DFT results

[r2SCAN + Landauer transport] tungsten in the core of the Σ = 19 (116)[11̄0] symmetric tilt CSL boundary in bcc molybdenum, substitutional at Mo site, 3.27 solute atoms/nm² (remark: this method missed its lab check on pure metals' clean boundaries; the solute hardly binds there; the solute's site lies off the boundary plane; may not be converged): solute-induced increase in specific grain boundary resistance = 0.010 fΩ m², resistance-area product = 0.861 fΩ m², ⟨R⟩, average electron reflection probability = 51.6 %, G/A (Landauer) = 0.5993 ×10¹⁵ S/m²